Calculated properties

Calculations on AlPd<sub>4</sub>La<sub>2</sub>Si<sub>3</sub> (space group P-4m2) with r²SCAN yield a real part of the dielectric constant at a wavelength of 633 nm of -1.8 and a dielectric loss factor ε″ at 633 nm wavelength of 13.
With r²SCAN, we obtain for Zr<sub>3</sub>C (space group R-3m) a real part of the dielectric constant at a wavelength of 633 nm of 1.6 and a dielectric loss factor ε″ at 633 nm wavelength of 9.0.
Calculations on Ti8C3ON3 (space group R-3m) with r²SCAN yield a real part of the dielectric constant at a wavelength of 633 nm of -3.5 and a dielectric loss factor ε″ at 633 nm wavelength of 12.
With r²SCAN, we obtain for Y3P2Se (space group P-3m1) a real part of the dielectric constant at a wavelength of 633 nm of 5.8 and a dielectric loss factor ε″ at 633 nm wavelength of 1.3.
Calculations on AlCuSc<sub>2</sub> (space group Fm-3m) with r²SCAN yield a real part of the dielectric constant at a wavelength of 633 nm of 1.1 and a dielectric loss factor ε″ at 633 nm wavelength of 16.
With r2SCAN+rVV10, we obtain for La<sub>4</sub>Sb<sub>3</sub>As (space group Cmmm) a real part of the dielectric constant at a wavelength of 633 nm of 8.2 and a dielectric loss factor ε″ at 633 nm wavelength of 8.6.
Calculations on RhMoTiHf (space group P4mm) with r²SCAN yield a real part of the dielectric constant at a wavelength of 633 nm of 0.06 and a dielectric loss factor ε″ at 633 nm wavelength of 24.
Calculations on Pr2Ni3Ge5 (space group Ibam) with r²SCAN yield a real part of the dielectric constant at a wavelength of 633 nm of 1.7 and a dielectric loss factor ε″ at 633 nm wavelength of 20.
With r²SCAN, we obtain for Ni<sub>3</sub>La<sub>3</sub>Ge<sub>2</sub> (space group Cmcm) a real part of the dielectric constant at a wavelength of 633 nm of -0.81 and a dielectric loss factor ε″ at 633 nm wavelength of 17.
With r²SCAN, we obtain for Mg4InBi (space group P4/mmm) a real part of the dielectric constant at a wavelength of 633 nm of 27 and a dielectric loss factor ε″ at 633 nm wavelength of 22.
With r²SCAN, we obtain for Zn<sub>15</sub>Mg<sub>2</sub>Ba<sub>2</sub> (space group R-3m) a real part of the dielectric constant at a wavelength of 633 nm of -21 and a dielectric loss factor ε″ at 633 nm wavelength of 30.
Calculations on GaZr<sub>4</sub>PN<sub>2</sub> (space group P-6m2) with r²SCAN yield a real part of the dielectric constant at a wavelength of 633 nm of 3.4 and a dielectric loss factor ε″ at 633 nm wavelength of 20.
With r²SCAN, we obtain for PtAsS (space group P213) a real part of the dielectric constant at a wavelength of 633 nm of 6.3 and a dielectric loss factor ε″ at 633 nm wavelength of 6.6.
Calculations on Mo<sub>5</sub>Nb<sub>6</sub>Ti (space group Cmmm) with r²SCAN yield a real part of the dielectric constant at a wavelength of 633 nm of -2.3 and a dielectric loss factor ε″ at 633 nm wavelength of 23.
With r²SCAN, we obtain for Pt<sub>4</sub>Rh<sub>4</sub>W (space group P1) a real part of the dielectric constant at a wavelength of 633 nm of -19 and a dielectric loss factor ε″ at 633 nm wavelength of 39.
Calculations on AlZnSr (space group P-6m2) with r²SCAN yield a real part of the dielectric constant at a wavelength of 633 nm of -9.4 and a dielectric loss factor ε″ at 633 nm wavelength of 7.2.
Calculations on PdRh<sub>3</sub>Zr<sub>4</sub> (space group Pm) with r²SCAN yield a real part of the dielectric constant at a wavelength of 633 nm of 4.0 and a dielectric loss factor ε″ at 633 nm wavelength of 21.
With r2SCAN+rVV10, we obtain for PtNbSe<sub>4</sub> (space group Cm) a real part of the dielectric constant at a wavelength of 633 nm of 8.9 and a dielectric loss factor ε″ at 633 nm wavelength of 10.
With r²SCAN, we obtain for Zn<sub>6</sub>AuPt<sub>2</sub> (space group Immm) a real part of the dielectric constant at a wavelength of 633 nm of -16 and a dielectric loss factor ε″ at 633 nm wavelength of 16.
Calculations on Al<sub>6</sub>Hf<sub>2</sub>Si (space group C2/m) with r²SCAN yield a real part of the dielectric constant at a wavelength of 633 nm of -3.2 and a dielectric loss factor ε″ at 633 nm wavelength of 30.
Calculations on Co<sub>2</sub>TbB<sub>2</sub> (space group I4/mmm) with r²SCAN yield a real part of the dielectric constant at a wavelength of 633 nm of 2.6 and a dielectric loss factor ε″ at 633 nm wavelength of 16.
Calculations on AlPt<sub>4</sub>Mg<sub>3</sub> (space group P4/mmm) with r²SCAN yield a real part of the dielectric constant at a wavelength of 633 nm of -8.1 and a dielectric loss factor ε″ at 633 nm wavelength of 15.
With r²SCAN, we obtain for Nb<sub>2</sub>LaN<sub>4</sub> (space group Cmcm) a real part of the dielectric constant at a wavelength of 633 nm of 11 and a dielectric loss factor ε″ at 633 nm wavelength of 9.8.
With r²SCAN, we obtain for AuIrZr<sub>6</sub> (space group I4/mmm) a real part of the dielectric constant at a wavelength of 633 nm of -8.6 and a dielectric loss factor ε″ at 633 nm wavelength of 26.